Simulation summary

| crystal | case | functional | d_min(C–Rh), adsorbate C to surface Rh [Å] | C–O bond length in the adsorbate [Å] |
|---|---|---|---|---|
| CO adsorbed on Rh(111) with an C precoverage of 4.0 nm⁻² | surface cell area 1.01 nm² | rev-vdW-DF2 | 1.84 | 1.15 |